Computed values

## product complex of the gas-phase ligand exchange AlH(CH3)2 + AlH3 → AlH2(CH3) + AlH2(CH3), singlet
PBE0-D3(BJ)//ωB97X-D3(BJ) results
remark: not checked against measurements
relative enthalpy at 298 K (vs. separated reactants): -154.2 kJ mol⁻¹